Simulation summary

compound  space group  case  theory  result
In3P2Sb  P3m1  Te substitutional on Sb (Te_Sb), +2% (0001) biaxial strain ({111} of the parent cubic lattice), 1 out of 4 replaced  DFT-PBEsol  length of lattice vector a 4.378 Å; average bond length at the dopant site (4 nearest neighbors) 2.885 Å; atomic volume change ΔΩ/Ω0 0.539 %
W2Mo2STe7  Pm  -  rev-vdW-DF2  length of lattice vector a 6.035 Å; unit-cell parameter b 3.489 Å; unit cell dimension c 14.01 Å
GaAlO3  R3c  Ge substitutional on Al (Ge_Al), 1 out of 8  DFT-PBEsol  length of lattice vector a 4.929 Å; unit cell dimension c 13.28 Å; average bond length at the dopant site (6 nearest neighbors) 2.023 Å; atomic volume change ΔΩ/Ω0 2.210 %
HfZrSe4  I-4m2  -  DFT-PBEsol  length of lattice vector a 5.273 Å; unit cell dimension c 10.89 Å